Simulation summary

[DFT (r2SCAN)] amorphous InGaZnO4 (cooled at 270 K/ps), In atom (bonded to 4 O and 1 H; to 5 O without the defect; 1.95 Å from the defect) at an O vacancy holding one H (charge +1; as H on metal; the missing O was bonded to 2 In and 1 Zn; nearest metals Zn at 1.9 Å, In at 2.1 Å, In at 2.3 Å, Ga at 3.2 Å and Ga at 3.3 Å) (remark: such values missed their lab check, which had only other elements; a learned potential made the glass): C_Q(¹¹⁵In) = -171 MHz, quadrupolar asymmetry parameter ηQ = 0.71